Q: What does ωB97M-V/SMD//B3LYP-D4 give for the breaking of the Y-O bond in a cluster model of Y$_2$O$_3$, Y(OH)F(H$_2$O)-OY(OH)$_2$(H$_2$O), by HF with H$_3$O⁺ participation in the aqueous phase (3 extra explicit H2O, [preassociated etchant] = 1 M, via initial coordination of the entering group to the metal) (remark: this method missed its lab check; rough, as its top isn't a saddle; the metal has fewer neighbors than in many solids, so may react far more easily than its film; the metal may hold too few waters; ωB97M-V's barriers on metals are below measured ones; forms with a further bridge, which can be much lower, were left out)?
A: The Δ‡G at 25 °C (greatest increase from the reactants or any preceding local minimum) is 53.1 kJ/mol and the per-bond log10 TST rate (rate in s⁻¹) for 1 M preassociated etchant at T = 25 °C is 3.5.